DFT-r2SCAN predicts that Fe3Ir in R-3m has an imaginary dielectric function ε_2 (interband only) at 0.5 eV of 64, an imaginary dielectric function ε_2 (interband only) at 0.75 eV of 55, an imaginary dielectric function ε_2 (interband only) at 1 eV of 42, an imaginary dielectric function ε_2 (interband only) at 1.25 eV of 34, an imaginary dielectric function ε_2 (interband only) at 1.5 eV of 27 and an imaginary dielectric function ε_2 (interband only) at 2 eV of 20. r2SCAN+rVV10 predicts that SnSbSe3 in R3m has an imaginary dielectric function ε_2 (interband only) at 3 eV of 25 and an imaginary dielectric function ε_2 (interband only) at 5 eV of 5.4. DFT-r2SCAN gives Y5Rh6Zn in Immm an imaginary dielectric function ε_2 (interband only) at 3 eV of 10 and an imaginary dielectric function ε_2 (interband only) at 5 eV of 11. DFT-r2SCAN predicts that La2Pd4Ge3Si in P-4m2 has an imaginary dielectric function ε_2 (interband only) at 0.5 eV of 67, an imaginary dielectric function ε_2 (interband only) at 0.75 eV of 41, an imaginary dielectric function ε_2 (interband only) at 1 eV of 27, an imaginary dielectric function ε_2 (interband only) at 1.25 eV of 21, an imaginary dielectric function ε_2 (interband only) at 1.5 eV of 17 and an imaginary dielectric function ε_2 (interband only) at 2 eV of 11. DFT-r2SCAN gives MgNi6Ga5 in Cmmm an imaginary dielectric function ε_2 (interband only) at 0.5 eV of 69, an imaginary dielectric function ε_2 (interband only) at 0.75 eV of 15, an imaginary dielectric function ε_2 (interband only) at 1 eV of 6.9, an imaginary dielectric function ε_2 (interband only) at 1.25 eV of 6.6, an imaginary dielectric function ε_2 (interband only) at 1.5 eV of 7.2 and an imaginary dielectric function ε_2 (interband only) at 2 eV of 9.0. DFT-r2SCAN gives Mg3IrAg2In3 in P-62m an imaginary dielectric function ε_2 (interband only) at 3 eV of 13 and an imaginary dielectric function ε_2 (interband only) at 5 eV of 3.7. DFT-r2SCAN predicts that NbRhCu in I4mm has an imaginary dielectric function ε_2 (interband only) at 0.5 eV of 27, an imaginary dielectric function ε_2 (interband only) at 0.75 eV of 42, an imaginary dielectric function ε_2 (interband only) at 1 eV of 33, an imaginary dielectric function ε_2 (interband only) at 1.25 eV of 17, an imaginary dielectric function ε_2 (interband only) at 1.5 eV of 18 and an imaginary dielectric function ε_2 (interband only) at 2 eV of 21. DFT-r2SCAN predicts that CaMg3Pd in Pnma has an imaginary dielectric function ε_2 (interband only) at 0.5 eV of 118, an imaginary dielectric function ε_2 (interband only) at 0.75 eV of 65, an imaginary dielectric function ε_2 (interband only) at 1 eV of 34, an imaginary dielectric function ε_2 (interband only) at 1.25 eV of 20, an imaginary dielectric function ε_2 (interband only) at 1.5 eV of 12 and an imaginary dielectric function ε_2 (interband only) at 2 eV of 5.4. r2SCAN+rVV10 predicts that SrCa3Ni in Pmn21 has an imaginary dielectric function ε_2 (interband only) at 0.5 eV of 78, an imaginary dielectric function ε_2 (interband only) at 0.75 eV of 51, an imaginary dielectric function ε_2 (interband only) at 1 eV of 33, an imaginary dielectric function ε_2 (interband only) at 1.25 eV of 20, an imaginary dielectric function ε_2 (interband only) at 1.5 eV of 12 and an imaginary dielectric function ε_2 (interband only) at 2 eV of 7.4. r2SCAN+rVV10 predicts that Y4GeTe3 in I4/mmm has an imaginary dielectric function ε_2 (interband only) at 3 eV of 6.7 and an imaginary dielectric function ε_2 (interband only) at 5 eV of 8.7. DFT-r2SCAN gives SrMgAu10 in Pmmm an imaginary dielectric function ε_2 (interband only) at 3 eV of 7.6 and an imaginary dielectric function ε_2 (interband only) at 5 eV of 4.4. DFT-r2SCAN predicts that Rh2Cu5 in C2/c has an imaginary dielectric function ε_2 (interband only) at 0.5 eV of 100, an imaginary dielectric function ε_2 (interband only) at 0.75 eV of 62, an imaginary dielectric function ε_2 (interband only) at 1 eV of 49, an imaginary dielectric function ε_2 (interband only) at 1.25 eV of 41, an imaginary dielectric function ε_2 (interband only) at 1.5 eV of 38 and an imaginary dielectric function ε_2 (interband only) at 2 eV of 26. DFT-r2SCAN gives La2AgAuSi2 in P-6m2 an imaginary dielectric function ε_2 (interband only) at 3 eV of 12 and an imaginary dielectric function ε_2 (interband only) at 5 eV of 8.4. DFT-r2SCAN gives Al in P4132 an imaginary dielectric function ε_2 (interband only) at 3 eV of 4.9 and an imaginary dielectric function ε_2 (interband only) at 5 eV of 1.2. DFT-r2SCAN predicts that Y2NiZn2 in C2/m has an imaginary dielectric function ε_2 (interband only) at 0.5 eV of 83, an imaginary dielectric function ε_2 (interband only) at 0.75 eV of 53, an imaginary dielectric function ε_2 (interband only) at 1 eV of 37, an imaginary dielectric function ε_2 (interband only) at 1.25 eV of 28, an imaginary dielectric function ε_2 (interband only) at 1.5 eV of 22 and an imaginary dielectric function ε_2 (interband only) at 2 eV of 14. DFT-r2SCAN gives Y2AlGe2 in Immm an imaginary dielectric function ε_2 (interband only) at 0.5 eV of 33, an imaginary dielectric function ε_2 (interband only) at 0.75 eV of 17, an imaginary dielectric function ε_2 (interband only) at 1 eV of 15, an imaginary dielectric function ε_2 (interband only) at 1.25 eV of 18, an imaginary dielectric function ε_2 (interband only) at 1.5 eV of 19 and an imaginary dielectric function ε_2 (interband only) at 2 eV of 17. DFT-r2SCAN gives Zr2TiAuO in P4/mmm an imaginary dielectric function ε_2 (interband only) at 3 eV of 11 and an imaginary dielectric function ε_2 (interband only) at 5 eV of 7.0. DFT-r2SCAN predicts that MgIrCuAl in F-43m has an imaginary dielectric function ε_2 (interband only) at 3 eV of 9.8 and an imaginary dielectric function ε_2 (interband only) at 5 eV of 5.7. DFT-r2SCAN gives CaY2Cu6 in P6/mmm an imaginary dielectric function ε_2 (interband only) at 0.5 eV of 95, an imaginary dielectric function ε_2 (interband only) at 0.75 eV of 42, an imaginary dielectric function ε_2 (interband only) at 1 eV of 35, an imaginary dielectric function ε_2 (interband only) at 1.25 eV of 24, an imaginary dielectric function ε_2 (interband only) at 1.5 eV of 17 and an imaginary dielectric function ε_2 (interband only) at 2 eV of 8.8. DFT-r2SCAN predicts that Hf2Ti in Pnma has an imaginary dielectric function ε_2 (interband only) at 3 eV of 13 and an imaginary dielectric function ε_2 (interband only) at 5 eV of 6.9. DFT-r2SCAN predicts that Y3Tl5 in Cmcm has an imaginary dielectric function ε_2 (interband only) at 0.5 eV of 78, an imaginary dielectric function ε_2 (interband only) at 0.75 eV of 51, an imaginary dielectric function ε_2 (interband only) at 1 eV of 46, an imaginary dielectric function ε_2 (interband only) at 1.25 eV of 34, an imaginary dielectric function ε_2 (interband only) at 1.5 eV of 30 and an imaginary dielectric function ε_2 (interband only) at 2 eV of 21. DFT-r2SCAN gives Y4ZrCu5 in P4/mmm an imaginary dielectric function ε_2 (interband only) at 3 eV of 7.3 and an imaginary dielectric function ε_2 (interband only) at 5 eV of 8.7. DFT-r2SCAN gives Sr2MgNiSn6 in P-3m1 an imaginary dielectric function ε_2 (interband only) at 3 eV of 13 and an imaginary dielectric function ε_2 (interband only) at 5 eV of 5.2. DFT-r2SCAN predicts that CaPd7Te2 in I4/mmm has an imaginary dielectric function ε_2 (interband only) at 3 eV of 9.6 and an imaginary dielectric function ε_2 (interband only) at 5 eV of 5.8. DFT-r2SCAN predicts that hexagonal Laves phase ZrV2 has an imaginary dielectric function ε_2 (interband only) at 0.5 eV of 99, an imaginary dielectric function ε_2 (interband only) at 0.75 eV of 64, an imaginary dielectric function ε_2 (interband only) at 1 eV of 38, an imaginary dielectric function ε_2 (interband only) at 1.25 eV of 32, an imaginary dielectric function ε_2 (interband only) at 1.5 eV of 37 and an imaginary dielectric function ε_2 (interband only) at 2 eV of 34. DFT-r2SCAN gives BaSrAuIn in Amm2 an imaginary dielectric function ε_2 (interband only) at 3 eV of 4.3 and an imaginary dielectric function ε_2 (interband only) at 5 eV of 5.1. DFT-r2SCAN predicts that GdB12 in Fm-3m has an imaginary dielectric function ε_2 (interband only) at 3 eV of 12 and an imaginary dielectric function ε_2 (interband only) at 5 eV of 6.6. DFT-r2SCAN gives YCo2Sb2 in I4/mmm an imaginary dielectric function ε_2 (interband only) at 0.5 eV of 21, an imaginary dielectric function ε_2 (interband only) at 0.75 eV of 23, an imaginary dielectric function ε_2 (interband only) at 1 eV of 21, an imaginary dielectric function ε_2 (interband only) at 1.25 eV of 22, an imaginary dielectric function ε_2 (interband only) at 1.5 eV of 18 and an imaginary dielectric function ε_2 (interband only) at 2 eV of 15. DFT-r2SCAN predicts that Ta2Ru5Rh in Pbam has an imaginary dielectric function ε_2 (interband only) at 3 eV of 32 and an imaginary dielectric function ε_2 (interband only) at 5 eV of 14. DFT-r2SCAN predicts that Ba2Au6GaAl in C2/m has an imaginary dielectric function ε_2 (interband only) at 0.5 eV of 62, an imaginary dielectric function ε_2 (interband only) at 0.75 eV of 52, an imaginary dielectric function ε_2 (interband only) at 1 eV of 35, an imaginary dielectric function ε_2 (interband only) at 1.25 eV of 25, an imaginary dielectric function ε_2 (interband only) at 1.5 eV of 18 and an imaginary dielectric function ε_2 (interband only) at 2 eV of 14. DFT-r2SCAN gives Mg3Pt4In in I4/mmm an imaginary dielectric function ε_2 (interband only) at 3 eV of 12 and an imaginary dielectric function ε_2 (interband only) at 5 eV of 5.9. DFT-r2SCAN predicts that Zr2RhAs in Amm2 has an imaginary dielectric function ε_2 (interband only) at 3 eV of 16 and an imaginary dielectric function ε_2 (interband only) at 5 eV of 10.